With r²SCAN, we obtain for Ag$_2$PdSn in F-43m, No. 216 an interband ε2 (3 eV) of 12 and an interband ε2 (5 eV) of 6.1. Calculations on Mn3PdO8 in R-3m with r²SCAN+U+rVV10 yield an other spins edge below the valence band top of 0.37 eV and an other spins edge above the conduction band bottom of 0.00 eV. With r²SCAN, we obtain for TiWCr$_2$ in Fm-3m, No. 225 a calculated band gap with spin-orbit coupling of 0.00 eV. With r²SCAN+rVV10, we obtain for Ni$_2$SbSe$_2$ in P6$_3$/mmc, No. 194 an absorption of a small sphere in water (400 to 700 nm) of 14 μm²/μm³ and an absorption of a small sphere in water (700 to 1350 nm) of 5.9 μm²/μm³. Calculations on FrOsF$_6$ in R-3m, No. 166 with r²SCAN yield a nearest neighbours (Os–F) of 1.89 Å and a nearest neighbours (Fr–F) of 3.19 Å. Calculations on TiCoZn$_2$ in P2$_1$/m, No. 11 with r²SCAN yield a mean Bader charge (Ti) of 1.32 e, a mean Bader charge (Co) of -0.71 e and a mean Bader charge (Zn) of -0.31 e. With r²SCAN, we obtain for CePdGa in Pnma, No. 62 a states at the Fermi level of 0.66 per eV per atom. Calculations on Sr$_5$Al$_5$Sb in P-6m2, No. 187 with r²SCAN yield a field gradient Vzz (Sb) of -2.81 ×10²¹ V/m², a field gradient's asymmetry (Sb) of 0.00, a quadrupole coupling size (Sb) of 36.8 MHz and a highest NQR line (Sb) of 11.1 MHz. Calculations on La$_2$RhAu in Amm2, No. 38 with r²SCAN yield a unscreened plasma energy of free electrons of 4.09 eV, a least unscreened plasma energy over polarisations of 3.47 eV, a lowest plasmon of 11.29 eV, a plasmonic quality −ε1/ε2 at 633 nm of 0.16, a sunlight absorbed by an opaque piece of 43 % and a daylight through a 10 nm film of 28 %. Calculations on Sc3Cu2Ag3 in P-62m with r²SCAN yield a permittivity at 633 nm (ε1) of -5.4 and a permittivity at 633 nm (ε2) of 18. Calculations on Eu$_2$O$_2$Cl in P-3m1, No. 164 with r²SCAN yield a nearest neighbours (Eu–O) of 2.33 Å and a nearest neighbours (Eu–Cl) of 3.12 Å. With r²SCAN+rVV10, we obtain for SrAgTeBr in R-3m a distance to the next valence band of 0.00 eV. With r²SCAN, we obtain for Yb2SnNbO6 in C2/m a states at the Fermi level of 1.06 per eV per atom. Calculations on YCoRu2C in P4/mmm with r²SCAN yield an electrons per atom (filled shells, C 2p) of 3.3 and a band centre from the Fermi level (filled shells, C 2p) of -5.36 eV. With r²SCAN+rVV10, we obtain for TiSnS4 in P2/m a wavelength (dip in reflectance) of 420 nm and a reflectance (dip in reflectance) of 26 %. Calculations on LaRuRh$_2$B in P4/mmm, No. 123 with r²SCAN yield a resistivity times mean free path along worst axis of 13.0 ×10⁻¹⁶ Ω m².